Calculated properties

When La4Ni4Ge2AsP (Imm2) is calculated with SevenNet-0 (machine-learned potential), the transverse speed of sound in a polycrystal is 1.887 km/s and the elastic Debye temperature is 230.9 K.
We ran DFT-PBEsol on KClF2 (R-3m) and found that its volume is 23.0 Å³ per atom.
When a freestanding sheet of NiSe (P-3m1) (1-layer) is calculated with DFT (LDA), the density of states within about 0.2 eV of the Fermi level is 0.731 states/eV per atom.
When Sc8Fe2InGa5 (I4/mmm) is calculated with DFT-PBEsol, the bulk modulus is 94 GPa.
When the Ti3Cr2N5(001) surface (Immm) (d_slab = 21.9 Å) is calculated with PBEsol+DMFT, the largest lasting moment of a d shell in the paramagnet is 2.273 μB and the largest instantaneous moment of a d shell is 2.691 μB.
We ran TM on the neutral Sc vacancy (V_Sc) in Sc2FeAu (P4/mmm) (32-atom supercell) and found that its density of states within about 0.4 eV of the Fermi level is 0.598 states/eV per atom.
We ran DFT-r2SCAN on a Re dopant on a Pb site (Re_Pb) in tetragonal PbTiO3 (P4mm) (sublattice concentration 1/8) and found that its lattice constant a is 3.878 Å, its lattice constant c is 4.408 Å, its mean distance from the doped site to its 8 nearest neighbours is 2.454 Å and its change in volume per atom is 0.051 %.
When a S dopant on an As site (S_As) in MgZnSn2As4 (I-4) (sublattice concentration 1/16) is calculated with WC, the theoretical gap between filled and empty levels is 0.000 eV.
When a (110) surface slab of HfCu2In (approximately 9 Å thick) is calculated with HISS, the theoretical band gap is 0.00 eV.
When the TlFeSe2(100) surface (C2/m) (d_slab = 5.1 Å) is calculated with DFT-r2SCAN, the theoretical band gap is 0.00 eV. Measurements on bulk TlFeSe2 (C2/m) find a band gap of 0.68 eV (electrical conductivity vs temperature).
When MnFe3CoNi (P4mm) is calculated with MACE-MPA-0 (machine-learned potential), the elastic constant C44 is 115.6 GPa, the Poisson's ratio (Hill average) is 0.288, the longitudinal speed of sound in a polycrystal is 5.354 km/s, the transverse speed of sound in a polycrystal is 2.920 km/s and the elastic Debye temperature is 431.8 K.
When a neutral Ge vacancy (site 4 of 5) in Sn4SiGe5 (Cm) (30-atom cell, from the pure elements) is calculated with DFT-r2SCAN, the formation energy is 1.37 eV.